vacant Si site with added H near the interface between amorphous SiO2 and the amorphous InGaZnO4 beneath it, 1.8 Å deep in a-SiO2, measured from interface 1 / HISS (remark: one site in one model; includes a wider rearrangement of the stack; the passivant doesn't stay bonded at the defect; its depth differs with its charge; not checked against measurements) / energy required to remove the H atom to a free atom, with the Fermi level at the VBM of amorphous InGaZnO4 5.37 eV
single Rh adatom at a triangular-microfacet step edge (B step) on the (0001) face of Zn / PBEsol (remark: the same calculation in r2SCAN+rVV10 missed its lab check on barriers; probably depends on the cell's size) / hop barrier on the terrace at the top of the step 0.941 eV